DFT results

Calculations on VCsO3 (Pbcm) with r²SCAN+U yield a calculated density of 3.97 g/cm³ and an energy above the convex hull of competing phases of -30 meV atom⁻¹.